tantalum niobium nitride TaNbN (space group Cm), +0.8% biaxial strain in the (001) plane by LAK -> density of electronic states g(E) within roughly 0.2 eV on either side of the Fermi level 0.335 states/eV per atom
tetragonal ZrH₂ by LDA -> density of electronic states g(E) within roughly 0.2 eV on either side of the Fermi level 0.195 states/eV per atom, average band velocity magnitude at E_F 4.611 10⁵ m/s, VRH shear modulus G 34.39 GPa, VRH-averaged elastic modulus E 95.72 GPa, elastic stiffness c11 248.3 GPa, elastic stiffness c12 103.6 GPa
barium antimonide BaSb₂ (space group P6/mmm) by PBE -> density of electronic states g(E) within roughly 0.2 eV on either side of the Fermi level 0.576 states/eV per atom, average band velocity magnitude at E_F 4.526 10⁵ m/s
tin germanide Sn₃Ge₂ (space group R3̄m), on the lattice of Pb3Ge2 by LDA -> density of electronic states g(E) within roughly 0.2 eV on either side of the Fermi level 0.518 states/eV per atom
β′-AgZn by LDA -> density of electronic states g(E) within roughly 0.2 eV on either side of the Fermi level 0.236 states/eV per atom, average band velocity magnitude at E_F 14.81 10⁵ m/s
rock-salt InSe (space group Fm-3m) by LDA -> density of electronic states g(E) within roughly 0.2 eV on either side of the Fermi level 0.486 states/eV per atom, average band velocity magnitude at E_F 8.712 10⁵ m/s, VRH shear modulus G 18.96 GPa, VRH-averaged elastic modulus E 51.57 GPa
tantalum niobium sulfide TaNbS₄, 2D sheet by PW91 -> density of electronic states g(E) within roughly 0.2 eV on either side of the Fermi level 0.740 states/eV per atom
TaWP₂Cl₂ (space group P6̄m2) by LDA (remark: doubtful: the k-mesh, or the interpolation on it, may be too coarse) -> density of electronic states g(E) within roughly 0.2 eV on either side of the Fermi level 0.534 states/eV per atom
Nb₂CSi (space group Pmmn), at 12 GPa by PW91 -> density of electronic states g(E) within roughly 0.2 eV on either side of the Fermi level 0.527 states/eV per atom
Ti2NiZn (space group P4/mmm) by PBEsol -> density of electronic states g(E) within roughly 0.2 eV on either side of the Fermi level 1.218 states/eV per atom, average band velocity magnitude at E_F 2.054 10⁵ m/s
palladium tin germanide Pd₂SnGe (space group Pmn2₁), -2% uniaxial strain along [100] by LDA -> density of electronic states g(E) within roughly 0.2 eV on either side of the Fermi level 0.232 states/eV per atom, E_strain 1.224 meV per atom, uniaxial stress σ (positive in tension) -1.077 GPa
HfZrTiN3 (space group P3m1), +0.75% biaxial strain in the (0001) plane by AM05 -> density of electronic states g(E) within roughly 0.2 eV on either side of the Fermi level 0.339 states/eV per atom
Li-Ni-In compound Li₂NiIn (space group F4̄3m) by PBE -> density of electronic states g(E) within roughly 0.2 eV on either side of the Fermi level 0.456 states/eV per atom, average band velocity magnitude at E_F 6.917 10⁵ m/s
zinc antimonide Zn₃Sb₂ (space group Pn3̄m) by PBEsol (remark: doubtful) -> density of electronic states g(E) within roughly 0.2 eV on either side of the Fermi level 0.283 states/eV per atom
K₂Pb₂CS (space group P3m1) by LDA -> density of electronic states g(E) within roughly 0.2 eV on either side of the Fermi level 0.787 states/eV per atom
AuAl2Bi2 (space group C2/c), -0.5% uniaxial strain along [001] by PBEsol -> density of electronic states g(E) within roughly 0.2 eV on either side of the Fermi level 0.348 states/eV per atom, E_strain 0.091 meV per atom, uniaxial stress σ (positive in tension) -0.440 GPa